First-principles data

transition-state theory with Eckart tunneling on r²SCAN-D4//ωB97X-D3(BJ) gives the gas-phase ligand exchange Ir(MeCp)(cod) + AlH3 → IrH(cod) + AlH2(MeCp) (cod: 1,5-cyclooctadiene) (remark: not checked against measurements; in ωB97M-V at 300 °C it's limited by the products' separation, so only an upper bound; one step's saddle wasn't found in DFT) a log10 k at 100 °C (high-pressure limit, k in cm³ molecule⁻¹ s⁻¹) of -24.2, a log10 k at 200 °C (high-pressure limit, k in cm³ molecule⁻¹ s⁻¹) of -20.4, a log10 k at 300 °C (high-pressure limit, k in cm³ molecule⁻¹ s⁻¹) of -17.9 and a log10 k at 400 °C (high-pressure limit, k in cm³ molecule⁻¹ s⁻¹) of -16.2.
detailed balance with unit sticking on optB88-vdW//rev-vdW-DF2 predicts that adsorbed cyclo-CH2CH2CH2CH2CH2 on the (211) surface of rhodium (remark: the same calculation in rev-vdW-DF2 missed its lab check on binding energies) has a log10 k_des (s⁻¹) at 200 °C of 8.0, a log10 k_des (s⁻¹) at 300 °C of 9.4 and a log10 k_des (s⁻¹) at 400 °C of 10.4.
ωB97M-V//r²SCAN+rVV10 predicts that O adatom on amorphous Al2O3 with 7.2 OH/nm² (coverage 0.90 per nm², reacted: O2H (with OH from the surface, on Al)) (remark: not checked against measurements; one small patch, and a learned potential made the glass; the surface is metastable, as it has a lower form; other products may be lower) has a reactive adsorption energy from the gas (negative if exothermic) of -1.80 eV.
HSE06 on r²SCAN geometries predicts that an O atom (bonded to 3 In and 1 Ga; 2.95 Å from the defect) at interstitial H (charge +1; as a hydroxyl; nearest metals Ga at 2.5 Å, In at 2.6 Å, In at 2.8 Å, Zn at 2.8 Å and Ga at 2.8 Å) in amorphous InGaZnO4 (remark: such values missed their lab check; a learned potential made the glass; the sign means little, as η is near 1) has a ¹⁷O quadrupolar coupling constant C_Q of -4.12 MHz.